First-principles data

compound, system, functional, remark, result
zinc-blende Si0.5Ge0.5, "hydrogen interstitial paired with a missing silicon atom, an ordered alloy, charge 0, Cs symmetry, local vibrational mode: the 3rd highest of 3, a bend or wag of H across its bond to Ge", RPBE at r2SCAN's lattice, -, "harmonic vibrational frequency (64-site supercell, single k-point) 455 cm^-1"
gaseous WS2⁻, "quartet, anion of: tungsten disulfide", ωB97X-D3(BJ), -, harmonic normal-mode frequency no. 1 of 3 counted from the lowest 93 cm^-1; harmonic normal-mode frequency no. 2 of 3 counted from the lowest 499 cm^-1; harmonic normal-mode frequency no. 3 of 3 counted from the lowest 508 cm^-1
β-phase Si3N4 (0001) surface with areal densities of 6.0 NH2/nm² and 6.0 NH/nm², "band of the antisymmetric C-H stretch of CH3 bonded to Si (4 modes per cell) at the reacting site after the step N-H* + SiMe3(NMe2) → N-SiMe2(NMe2)* + CH4, 1.5 nm² supercell", rev-vdW-DF2, such values missed their lab check in r2SCAN+rVV10; the product may have lower forms, mean harmonic wavenumber weighted by IR intensity 3003 cm^-1
gaseous [(LiBr)2]⁻, "doublet, rearranged, anion of: lithium bromide dimer", ωB97X-D3(BJ), -, harmonic normal-mode frequency no. 1 of 6 counted from the lowest 50 cm^-1; harmonic normal-mode frequency no. 2 of 6 counted from the lowest 115 cm^-1; harmonic normal-mode frequency no. 3 of 6 counted from the lowest 124 cm^-1; harmonic normal-mode frequency no. 4 of 6 counted from the lowest 148 cm^-1; harmonic normal-mode frequency no. 5 of 6 counted from the lowest 379 cm^-1; harmonic normal-mode frequency no. 6 of 6 counted from the lowest 606 cm^-1
otherwise H-covered 3C-SiC(001)-2×1, "band of the Si-H stretch of SiH bonded to two C and Si (one mode per cell) at the reacting site before the step C2H2(g) → C2H2* (at the two atoms of one dimer (bare Si and bare Si)), 1.5 nm² cell", DFT (PBEsol), -, harmonic wavenumber 2139 cm^-1
H-covered Si(110), "band of the Si-H stretch of SiH bonded to Ge and two Si (one mode per cell) at the reacting site after the step H* + H* → H2(g) (at two bonded surface atoms (Ge-H and Ge-H)), 1.3 nm² cell", r2SCAN+rVV10, the product may have lower forms, harmonic wavenumber 2128 cm^-1; ν_anh (Morse estimate) 2048 cm^-1; ω_harm (D in place of H) 1530 cm^-1
monoclinic HfO2, "nitrogen interstitial paired with a silicon-on-hafnium substitution, charge -1, at a 4-fold site of O, C1 symmetry, local vibrational mode: the 3rd highest of 4, mainly a stretch of O-Si", RPBE at r2SCAN's lattice, "its lab check passed, but had no case like this", harmonic wavenumber 871 cm^-1
sapphire (Al2O3), "carbon-on-oxygen substitution paired with a carbon-on-oxygen substitution, charge -2, C1 symmetry, local vibrational mode: the highest of 2 found about its light atoms, shared by the defect's C and C", r2SCAN meta-GGA, "its lab check passed, but had no case like this", harmonic wavenumber 1005 cm^-1; harmonic wavenumber for ¹²C → ¹³C isotopic substitution at both C sites of the defect 975 cm^-1